DFT results

## diamond-cubic Ge (space group Fd-3m, #227), point defect Ca_Ge, relaxed off-site Ca, interstitial–vacancy-like configuration, defect charge -2, excluding scattering by free electrons and holes
PBEsol (partly with r²SCAN force constants) + T-matrix and Boltzmann transport results
remark: the same calculation in r2SCAN missed its lab check on dopants that give free carriers; from a small supercell, whose images affect the defect strongly; the host's gap nearly or wholly closes in this functional; rough, as an atom is too loosely held to be harmonic; sensitive to a small gap between the defect's levels
defect concentration at which κ_latt(300 K) is 10% below its defect-free value: 2.7e+18 cm⁻³
defect concentration at which κ_latt(300 K) is 50% below its defect-free value: 4.7e+19 cm⁻³

## 4H-SiC (space group P63mc), In on Si's site, 4H polytype, hexagonal (h) Si site, charge -1, no free-carrier scattering, averaged over directions
PBEsol (partly with r²SCAN force constants) + T-matrix and Boltzmann transport results
remark: the same calculation in r2SCAN missed its lab check on dopants that give free carriers; the defect's scattering is probably a little low; from a small supercell, whose images affect the defect strongly
defect concentration at which κ_latt(300 K) is 10% below its defect-free value: 9.8e+17 cm⁻³
defect concentration at which κ_latt(300 K) is 50% below its defect-free value: 4.1e+19 cm⁻³

## rutile SnO2 (space group P42/mnm, #136), point defect Au_Sn, defects of charge +1, no scattering by free electrons or holes, mean over crystal directions
HSE06 (partly with r²SCAN force constants) + T-matrix and Boltzmann transport results
remark: the same calculation in r2SCAN missed its lab check on dopants that give free carriers; the defect's scattering is probably a little low
defect concentration at which κ_latt(300 K) is 10% below its defect-free value: 6.2e+19 cm⁻³
defect concentration at which κ_latt(300 K) is 50% below its defect-free value: 8.7e+20 cm⁻³

## alpha-Ga2O3, point defect Sb_Ga, neutral charge state, isotropic average
HSE06 (partly with r²SCAN force constants) + T-matrix and Boltzmann transport results
remark: the same calculation in r2SCAN missed its lab check
defect concentration at which κ_latt(300 K) is 10% below its defect-free value: 6e+19 cm⁻³

## cubic AlAs, point defect C_Al, charge state +1, free-carrier scattering neglected
PBEsol (partly with r²SCAN force constants) + T-matrix and Boltzmann transport results
remark: the same calculation in r2SCAN missed its lab check on dopants that give free carriers; the defect's scattering is probably a little low
defect concentration at which κ_latt(300 K) is 10% below its defect-free value: 8.4e+18 cm⁻³
defect concentration at which κ_latt(300 K) is 50% below its defect-free value: 1.4e+20 cm⁻³

## ZnInGaO4 (space group R3m), Sb on In's site, ordered model, charge +2, no free-carrier scattering, averaged over directions
HSE06 (partly with r²SCAN force constants) + T-matrix and Boltzmann transport results
remark: the same calculation in r2SCAN missed its lab check on dopants that give free carriers; the defect's scattering is probably a little low; the real, disordered material conducts heat much less well
defect concentration at which κ_latt(300 K) is 10% below its defect-free value: 1.1e+20 cm⁻³

## monoclinic HfO2 (space group P21/c, #14), point defect W_Hf, defects of charge +2, no scattering by free electrons or holes, mean over crystal directions
HSE06 (partly with r²SCAN force constants) + T-matrix and Boltzmann transport results
remark: the same calculation in r2SCAN missed its lab check on dopants that give free carriers; the defect's scattering is probably a little low; the change in the bonds probably reaches beyond the atoms calculated; the host's anharmonic force constants fit less well than usual
defect concentration at which κ_latt(300 K) is 10% below its defect-free value: 1.3e+20 cm⁻³

## cubic GaP, point defect Sn_P, charge state -1, free-carrier scattering neglected
r²SCAN + T-matrix and Boltzmann transport results
remark: this method missed its lab check on dopants that give free carriers; the defect's scattering is probably a little low
defect concentration at which κ_latt(300 K) is 10% below its defect-free value: 1.6e+18 cm⁻³
defect concentration at which κ_latt(300 K) is 50% below its defect-free value: 3.7e+19 cm⁻³

## C (space group Fd-3m, #227), point defect O_C, charge state +2, free-carrier scattering neglected
HSE06 (partly with r²SCAN force constants) + T-matrix and Boltzmann transport results
remark: the same calculation in r2SCAN missed its lab check on dopants that give free carriers; from a small supercell, whose images affect the defect strongly
defect concentration at which κ_latt(300 K) is 10% below its defect-free value: 2.5e+18 cm⁻³
defect concentration at which κ_latt(300 K) is 50% below its defect-free value: 3.9e+19 cm⁻³

## alpha-Al2O3 (space group R-3c), C on Al's site, neutral, 1 unpaired electron, C relaxed off the site, averaged over directions
PBEsol (partly with r²SCAN force constants) + T-matrix and Boltzmann transport results
remark: the same calculation in r2SCAN missed its lab check; leaves out scattering by the defect's spin or reorientation
defect concentration at which κ_latt(300 K) is 10% below its defect-free value: 5.4e+19 cm⁻³

## wurtzite AlN (space group P63mc), Pb on Al's site, charge +1, no free-carrier scattering, averaged over directions
PBEsol (partly with r²SCAN force constants) + T-matrix and Boltzmann transport results
remark: the same calculation in r2SCAN missed its lab check on dopants that give free carriers; the defect's scattering is probably a little low; from a small supercell, whose images affect the defect strongly
defect concentration at which κ_latt(300 K) is 10% below its defect-free value: 1.4e+18 cm⁻³
defect concentration at which κ_latt(300 K) is 50% below its defect-free value: 4.1e+19 cm⁻³

## zinc-blende GaSb (space group F-43m), P on Sb's site, neutral
r²SCAN + T-matrix and Boltzmann transport results
remark: this method missed its lab check
defect concentration at which κ_latt(300 K) is 10% below its defect-free value: 2.5e+19 cm⁻³
defect concentration at which κ_latt(300 K) is 50% below its defect-free value: 3.2e+20 cm⁻³

## cubic InAs (space group F-43m, #216), point defect H_As, relaxed off-site H, interstitial–vacancy-like configuration, defect charge +2, excluding scattering by free electrons and holes
HSE06 (partly with r²SCAN force constants) + T-matrix and Boltzmann transport results
remark: the same calculation in r2SCAN missed its lab check on dopants that give free carriers; the defect's scattering is probably a little low
defect concentration at which κ_latt(300 K) is 10% below its defect-free value: 1.9e+18 cm⁻³
defect concentration at which κ_latt(300 K) is 50% below its defect-free value: 3.4e+19 cm⁻³

## zinc-blende InP (space group F-43m), Sb on P's site, neutral
HSE06 (partly with r²SCAN force constants) + T-matrix and Boltzmann transport results
remark: the same calculation in r2SCAN missed its lab check
defect concentration at which κ_latt(300 K) is 10% below its defect-free value: 2.4e+18 cm⁻³
defect concentration at which κ_latt(300 K) is 50% below its defect-free value: 6.2e+19 cm⁻³

## wurtzite GaN (space group P63mc), interstitial H, charge -1, no free-carrier scattering, averaged over directions
HSE06 (partly with r²SCAN force constants) + T-matrix and Boltzmann transport results
remark: the same calculation in r2SCAN missed its lab check on dopants that give free carriers; the defect's scattering is probably a little low
defect concentration at which κ_latt(300 K) is 10% below its defect-free value: 1.7e+19 cm⁻³
defect concentration at which κ_latt(300 K) is 50% below its defect-free value: 2.5e+20 cm⁻³

## zinc-blende Ge0.5Si0.5, point defect Zn_i, ordered cell, neutral defect
HSE06 (partly with r²SCAN force constants) + T-matrix and Boltzmann transport results
remark: the same calculation in r2SCAN missed its lab check; from a small supercell, whose images affect the defect strongly; the real, disordered material conducts heat much less well
defect concentration at which κ_latt(300 K) is 10% below its defect-free value: 2.5e+18 cm⁻³
defect concentration at which κ_latt(300 K) is 50% below its defect-free value: 4.9e+19 cm⁻³